Calculated properties

compound & symmetry & system & functional & result \\
\hline
Zr$_{2}$N$_{2}$Te & #164 & +1.5% uniaxial strain along [11-20], other dimensions held & DFT (PBEsol) & D(E) averaged from about 0.2 eV below to about 0.2 eV above E$_{F}$ 0.141 states/eV per atom; elastic strain energy 2.661 meV/atom; stress along the uniaxial loading direction (positive for tension) 3.504 GPa \\
NiAs-type cobalt arsenide & - & - & DFT-LDA & D(E) averaged from about 0.2 eV below to about 0.2 eV above E$_{F}$ 0.598 states/eV per atom; Fermi velocity averaged over the Fermi surface 5.038 10⁵ m/s \\
RuPdSi$_{4}$ & #166 & - & DFT (PBEsol) & D(E) averaged from about 0.2 eV below to about 0.2 eV above E$_{F}$ 0.353 states/eV per atom \\
1T-NbSe2 & P-3m1 & - & r2SCAN+D3(BJ) & D(E) averaged from about 0.2 eV below to about 0.2 eV above E$_{F}$ 0.599 states/eV per atom; Fermi velocity averaged over the Fermi surface 4.552 10⁵ m/s; arithmetic mean of the Voigt and Reuss shear moduli 30.14 GPa; VRH Young's modulus 73.45 GPa; total energy per atom referenced to the 2H (trigonal prismatic) polymorph 25.82 meV/atom; ν$_{H}$ 0.218 \\